DFT results

1. substitutional nitrogen (N_O) near the interface in an amorphous Al₂O₃-on-In₃GaZn₂O₈ stack, both layers amorphous, at a depth of 2.4 Å in amorphous In₃GaZn₂O₈ from interface 1, with 2 Ga and 1 Zn nearest neighbors: HSE06 hybrid DFT (remark: one site in one model; a metastable level; the glass itself may hold the carrier; includes a wider rearrangement of the stack; not converged with the cell's size; this method missed its lab check) (+1/0) charge transition level above the VBM of amorphous In₃GaZn₂O₈ 1.53 eV, trap level (+1/0) below E_C of a-In₃GaZn₂O₈ 0.74 eV, (+1/0) charge transition level above the VBM of amorphous Al₂O₃ 1.37 eV, trap level (+1/0) below E_C of a-Al₂O₃ 4.07 eV
2. substitutional indium (In_Hf) near the interface in an amorphous HfO₂-on-In₃GaZn₂O₈ stack, both layers amorphous, 8-coordinated site (all O) in amorphous HfO₂, 2.1 Å away from interface 1: HSE06 hybrid DFT (remark: one site in one model; involves a charge at which the stack's own anions bond to each other; this method missed its lab check) (+1/-1) charge transition level above the VBM of amorphous In₃GaZn₂O₈ 0.98 eV, trap level (+1/-1) below E_C of a-In₃GaZn₂O₈ 1.29 eV, (+1/-1) charge transition level above the VBM of amorphous HfO₂ 1.41 eV, trap level (+1/-1) below E_C of a-HfO₂ 4.14 eV